Simulation summary

formula & symmetry & case & measured & functional & remark & result \\
\hline
Be1 Cd1 S1 Se1 & Pmm2, no. 25 & - & - & HSE03 & - & calculated band gap 2.32 eV \\
Ba2 Cl6 Cs1 Na1 & R3, no. 146 & - & - & DD-RSH-CAM & - & calculated band gap 8.68 eV \\
AgSc2AsSe2 & I-4m2 & +1% uniaxial strain along [100] & - & hybrid DFT (HSE06) & - & calculated lowest direct bandgap 2.399 eV; energy difference ΔE with respect to the unstrained lattice 0.710 meV per atom; uniaxial normal stress (compression negative) 0.313 GPa \\
O8 Pb3 Sn1 & Pm, no. 6 & - & - & DFT-LDA & - & density of states within about 0.4 eV of the Fermi energy 0.482 states/eV per atom \\
Cu3PSe4 & P-43m & +1% biaxial strain in the (001) plane, other dimensions held & - & DFT (PBEsol) & - & min. optical phonon freq. at Γ (imag. as negative) 60.32 cm-1 \\
Al1 Co1 Hf1 Ru1 & F$\bar{4}$3m, no. 216 & - & - & hybrid DFT (HSE06) & - & calculated band gap 0.57 eV \\
Mg1 O3 Zn2 & I4/mmm, no. 139 & - & - & DFT (r2SCAN) & - & mean κ$_{lat}$ (T = 300 K) 14.29 W/m·K; κ$_L$ perpendicular to c at 300 K 16.08 W/m·K; average κ$_L$ at 300 K (isotopically pure) 14.52 W/m·K \\
Al3 Ga1 N4 & P$\bar{4}$m2, no. 115 & - & - & DFT (r2SCAN) & without LO-TO splitting & top zone-centre optical mode 839 cm-1 \\
C1 Si3 & P$\bar{3}$m1, no. 164 & - & - & DFT (PBEsol) & - & min. optical phonon freq. at Γ (imag. as negative) 90.89 cm-1 \\
Al2 As3 In2 P1 & P$\bar{4}$m2, no. 115 & +1% (110) biaxial strain & - & rev-vdW-DF2 & - & min. optical phonon freq. at Γ (imag. as negative) 57.62 cm-1 \\
I4 In1 Na1 & I$\bar{4}$, no. 82 & - & - & r2SCAN+rVV10 & doubtful: it includes the strain energy of another functional's geometry & heat of formation -1.10 eV per atom \\
Al1 Mo3 Nb1 Ti1 & Amm2, no. 38 & - & - & DFT (PBEsol) & - & calculated band gap 0.00 eV \\
MnNi5 & Cmmm & +2.25% shear strain between [100] and [010] & - & hybrid DFT (HSE06) & - & density of states within about 0.2 eV of the Fermi energy 0.291 states/eV per atom; spin polarization near the Fermi level -25.09 %; maximum site-projected spin moment 3.998 μB; energy difference ΔE with respect to the unstrained lattice 1.761 meV per atom; shear stress component 2.273 GPa \\
Sn1 Y2 Zn6 & P$\bar{3}$m1, no. 164 & - & - & hybrid DFT (HSE06) & - & density of states within about 0.2 eV of the Fermi energy 0.520 states/eV per atom \\
Al1 As2 Ga2 P1 & Cm, no. 8 & - & - & DFT (PBEsol) & - & heat of formation -0.38 eV per atom \\
Al2 As3 P1 Sr3 & C2, no. 5 & uniaxially strained by -2.4% along [100] & - & DFT (r2SCAN) & - & energy difference ΔE with respect to the unstrained lattice 3.930 meV per atom; uniaxial normal stress (compression negative) -1.944 GPa \\
Cl6 Cs2 In1 Li1 & P$\bar{3}$m1, no. 164 & uniaxially strained by -0.75% along [1$\bar{1}$00] & - & hybrid DFT (HSE06) & - & calculated lowest direct bandgap 5.099 eV; energy difference ΔE with respect to the unstrained lattice 0.109 meV per atom; uniaxial normal stress (compression negative) -0.159 GPa \\
Rh2 Ta1 Zn1 & Pmmm, no. 47 & - & - & hybrid DFT (HSE06) & - & polycrystalline shear wave velocity 2.372 km/s; Debye temperature from elastic constants 323.9 K \\
Cd3 Hg1 Te4 & R3m, no. 160 & - & Cd0.75Hg0.25Te (alloy, F-43m): optical gap = 1.03 eV (film, electrodeposited, annealed at 300 C, optical absorption) & SG4 & - & calculated band gap 0.20 eV \\
Rh1 Ti1 Zr2 & P4/mmm, no. 123 & - & - & hybrid DFT (HSE06) & - & elastic modulus C$_{13}$ 104.3 GPa; elastic modulus C$_{33}$ 176.1 GPa; elastic modulus C$_{44}$ 52.42 GPa; ν$_H$ 0.332; longitudinal acoustic velocity (polycrystalline average) 5.250 km/s; polycrystalline shear wave velocity 2.632 km/s \\
Ga1 Pd1 V1 & P$\bar{6}$2m, no. 189 & - & - & optB86b-vdW+SOC & - & calculated band gap 0.00 eV \\
Ni1 O1 Zr3 & Cmcm, no. 63 & -1% (001) biaxial strain & - & DFT (r2SCAN) & - & mean atomic volume 15.8 Å^3/atom \\
Al4 As4 Ga1 In1 P2 & Cm, no. 8 & - & - & DFT (r2SCAN) & without LO-TO splitting & top zone-centre optical mode 434 cm-1 \\
Ag2 Al2 S1 Se3 & C2, no. 5 & - & - & SOGGA11 & - & hole effective mass (harmonic mean over directions) 1.062 mₑ \\